Simulation summary

Formula & Symmetry & Case & Functional & Remark & Result \\
\hline
CsLuTeSe & R3m & - & PET-MAD-S 1.6 (machine-learned potential) & without LO-TO splitting & highest optical phonon frequency at Γ 172 cm^-1 \\
AgIn5 & P-62m & - & r²SCAN & - & ρ_calc 7.686 g/cc; mean NN distance 3.189 Å; cell parameter a 5.612 Å; lattice parameter c 5.401 Å; mean bond length between the In site and its 12 nearest neighbours 3.267 Å \\
Ga2TeSSe & Cc & - & PBEsol & - & bulk modulus K 23 GPa \\
Ca2HgF6 & Immm & -1.2% biaxial strain in the (001) plane & r²SCAN & - & lowest optical-branch frequency at the BZ center (negative for an imaginary mode) 101.3 cm^-1; mean high-frequency relative permittivity 2.527; orientationally averaged refractive index in the long-wavelength limit 1.589 \\
InGaB2Sb4 & Amm2 & - & PBEsol & - & polycrystalline shear wave velocity 2.348 km/s; Debye temperature (elastic) 269.9 K \\
MgZnCdS3 & P1 & - & MACE-MPA-0 (machine-learned potential) & - & V/N 23.0 A^3/atom \\
MgTlBiCl6 & P312 & - & r²SCAN & - & lowest optical-branch frequency at the BZ center (negative for an imaginary mode) 26.06 cm^-1; mean high-frequency relative permittivity 3.272; orientationally averaged refractive index in the long-wavelength limit 1.809; birefringence Δn (n_e − n_o) -0.064 \\
Pd3TeSe5 & P3m1 & at the lattice parameters of Pt3TeSe5 & HSE06+D3(BJ) & - & calculated band gap 0.00 eV \\
Si3GeS8 & P1 & - & rVV10 & - & V/N 23.5 A^3/atom \\
Al2B3N5 & I-4m2 & (100) biaxial strain, ε_∥ = +2%, ε_⊥ = 0 & HSE06 & - & calculated band gap 3.70 eV \\
NiAsTe & Pmn2_1 & at the lattice parameters of NiAsSe & PBEsol & - & lowest optical-branch frequency at the BZ center (negative for an imaginary mode) 90.11 cm^-1 \\
MgNa2SnSSe3 & Cm & - & PBEsol & doubtful & directionally averaged hole effective mass (harmonic mean) 1.081 m0 \\